Calculated properties

[PBE] rutile TiO2 (P42/mnm), (0 0 1)-oriented surface, 4.5 Å thick film: computed bandgap energy = 1.34 eV; vs measured: bulk TiO2 (rutile, P42/mnm): band gap = 3.0 eV (direct)
[PBE] Al5GaAs5P (Pm): volume per atom = 23.1 Å³/atom
[RPBE+D3] NaLiCO3 (C2/m) (remark: doubtful: it includes the strain energy of another functional's geometry): mixing enthalpy with respect to C2/m Na2CO3 and C2/m Li2CO3 = 57.29 meV/atom
[r2SCAN] rutile-type RuO2, (0 0 1)-oriented surface, 6.2 Å thick film: electronic DOS in a window of about ±0.2 eV centered on the Fermi energy = 0.561 states/eV per atom
[rev-vdW-DF2] Mo2WNbS8 (P3m1): electronic DOS in a window of about ±0.4 eV centered on the Fermi energy = 0.186 states/eV per atom
[PBEsol] ZrHfSi2S2 (P4mm), Ti substitutional on Zr, 1/4 substitution: a = 3.498 angstrom, cell length c = 7.918 angstrom, mean distance between the dopant and its 9 nearest neighbours = 2.664 angstrom, relative change in volume per atom = -1.442 %
[rev-vdW-DF2] BN (Fmm2), neutral H in an interstitial position, 24 atoms/cell (remark: doubtful: the moment doesn't fit the electron count, so bands are partly filled on this k-mesh): total spin moment ms of the cell = 0.594 μ_B, maximum local spin moment = 0.046 μ_B
[r2SCAN] 3C-AlN, (1 1 0)-oriented surface, 10.8 Å thick film: valence band maximum below the vacuum level = 5.81 eV; vs measured: AlN (P63mc): ionisation energy = 9.5 eV (air-exposed epitaxial film, unchanged after sputter and anneal, synchrotron ARUPS)
[HSEsol] InAlSc4N6 (C2/m), (0 1 0)-oriented surface, 14.0 Å thick film: computed bandgap energy = 1.61 eV
[LDA+U] CdZnSn2O6 (R3), Cu substituting for Cd, 1 in 4: total spin moment ms of the cell = 1 μ_B, maximum local spin moment = 0.581 μ_B
[EAM (force field)] AlPtCo2 (I4/mmm): Hill shear modulus = 53.05 GPa, E_Hill = 144.6 GPa, second-order elastic constant C11 = 220.6 GPa, second-order elastic constant C12 = 147.3 GPa, second-order elastic constant C13 = 157.5 GPa, second-order elastic constant C33 = 208.8 GPa
[PBEsol] Ga3AlO6 (R3), In substitutional on Al, 1/4 substitution: a = 4.993 angstrom, cell length c = 13.45 angstrom, mean distance between the dopant and its 6 nearest neighbours = 2.125 angstrom, relative change in volume per atom = 2.905 %
[PET-OMat-S+D3(BJ) (machine-learned potential)] BiSbSe2Br2 (P21/m), S substitutional on Se (next to 3 Sb), 1/8 substitution: ΔE_sub = -0.18 eV
[PBEsol] Sc2YN3 (C2/m): a = 5.652 angstrom, length of lattice vector b = 9.770 angstrom, cell length c = 3.247 angstrom
[PBEsol] alpha-Ti, (0001)-oriented surface, 7.0 Å thick film: surface energy per unit area = 2.21 J/m2; vs measured: Ti (P63/mmc): mean surface energy = 1.7 J/m²
[PBEsol] 2H-SiC (P63mc), (10-10) surface, 16.0 Å film, hydrogen-capped: valence band maximum below the vacuum level = 4.92 eV